crystal & method & remark & result \\
\hline
film of cubic LaMg(100) on trigonal CaMg$_2$Sb$_2$(0001) & r²SCAN+rVV10 & this method failed a lab check: work of separation & work of separation W$_{sep}$ 1.32 J/m² \\
Au(001) on BeO(10−10) (wurtzite structure) & r²SCAN+rVV10 & this method failed a lab check: a work of adhesion's change between two substrates & work of separation W$_{sep}$ 0.640 J/m²; work of adhesion W$_{ad}$ (at most 2γ_metal) 0.637 J/m²; contact angle θ 123 degrees \\